Computed values

| Formula | Space group | System | Theory | Remark | Result | experimental value |
|---|---|---|---|---|---|---|
| γ-gallium monoselenide | R3m, no. 160 | under uniaxial strain of +2% in the [1-100] direction | r2SCAN+D3(BJ) | without LO-TO splitting | maximum zone-center phonon frequency (no LO-TO splitting) 307 1/cm | unstrained GaSe (γ, R3m): highest zone-centre phonon 307.4 cm⁻¹ (single crystal, 298 K, A1 mode, Raman scattering) |
| AuScGe | P63mc, no. 186 | under uniaxial strain of +1% in the [11-20] direction | PBEsol | - | DOS within ~0.2 eV of E_F 0.307 states/eV per atom; directionally averaged bare plasma frequency 1.504 eV; direction-averaged ρλ 74.12 10⁻¹⁶ Ω m²; strain energy 0.728 meV atom⁻¹; σ (uniaxial, tension positive) 1.282 GPa | - |